Calculated properties

PBEsol gives a 2D sheet of ordered Hf₀.₅Zr₀.₅STe (uniaxial strain εyy = +0.5%, y in-plane and ⊥ shortest lattice vector) a work function of 5.08 eV.